{"formula": "MoZrS₄", "case": "sheet, in-plane strain: +1%, biaxial", "xc": "PBEsol", "mean density of states in a window of roughly ±0.2 eV centred on EF [states/eV per atom]": 0.593, "strain energy Es [meV atom⁻¹]": 2.442, "average in-plane stress (tensile positive) [N/m]": 1.282}